Compound & Theory & Δz of Ti from the topmost clean-surface atoms (positive outward) [Å] & off-center displacement of Ti [Å] & Ti–Mo nearest-neighbour distance [Å] & Ti–Si nearest-neighbour distance [Å] & Ti Bader charge [e] & Maximum displacement of the host atoms [Å] \\
\hline
single Ti-for-Si substitution 2.3 Å deep in the Mo/Si-terminated (110) slab of tetragonal MoSi2 & rev-vdW-DF2 & -2.18 & 0.09 & 2.53 & 2.61 & 1.14 & 0.15 \\